Calculated properties

Calculations on a C atom (bonded to 3 F and C) of intact adsorbed CF3COOH on dehydrated a-SiO2 (strained, exposed Si sites, 1.4 free OH nm⁻²) (surface coverage 0.69 nm⁻²) with r2SCAN ΔSCF on r2SCAN+rVV10 geometries (remark: not checked against measurements; one small patch, and a learned potential made the glass; the surface is metastable, as it has a lower form; at best metastable, as a reacted form is lower; less sure, as electrons probably drifted into a level that the hole pulls down) yield a C 1s binding energy shift relative to C bonded to 3 F and C in gas-phase CF3COOH of 0.69 eV and a ΔBE_final-state(C 1s) vs. C bonded to 3 F and C in CF3COOH(g) of -0.78 eV.